First-principles data

r2SCAN gives a Zn atom (neighbours O at 1.90, 1.91 and 1.98 Å; H at 1.70 Å; nearest metal Ga at 2.94 Å; 1.7 Å from the defect) at an O vacancy holding one H (charge -1; as H on metal; the missing O was bonded to 1 In, 1 Ga and 1 Zn; nearest metals Zn at 2.0 Å, In at 2.1 Å, Ga at 2.2 Å, Ga at 2.6 Å and Ga at 2.9 Å) in amorphous InGaZnO4 (remark: not checked against measurements; a learned potential made the glass; it may ionize in a larger cell; metals trap two of the electrons, and in HSE06 such forms are almost never as stable as charge +1; without the cell's charged background, about 0.2 eV higher per unit of positive charge; with the core hole its sign may differ) a Zn 1s XPS binding energy shift (initial-state approximation) referenced to the mean of all Zn sites in the defect-free film of 0.31 eV and an initial-state Zn 1s core-level binding energy shift relative to the same atom in the defect-free structure of 0.56 eV.